Simulation summary

| Formula | Symmetry | Case | Theory | Result |
|---|---|---|---|---|
| GdF3 | Pnma | at 300 K | DFT (r2SCAN) | cubic forces at classical thermal displacements percent of harmonic 16; four phonon percent of heat carrying phonons scattering 4; tunnelling percent of conductivity 10 |
| RuSi4P4 | P1 | at 300 kelvin | DFT (r2SCAN) | cubic forces at classical thermal displacements percent of harmonic 13; four phonon percent of heat carrying phonons scattering 2; tunnelling percent of conductivity 0.00 |
| silver chromium oxide (AgCrO2) | P2/c | at 600 kelvin | r2SCAN+U | cubic forces at classical thermal displacements percent of harmonic 22; four phonon percent of heat carrying phonons scattering 22; tunnelling percent of conductivity 1 |
| barium hafnium titanium oxide (Ba4Hf3TiO12) | Amm2 | at 300 kelvin | DFT (r2SCAN) | cubic forces at classical thermal displacements percent of harmonic 14; four phonon percent of heat carrying phonons scattering 10 |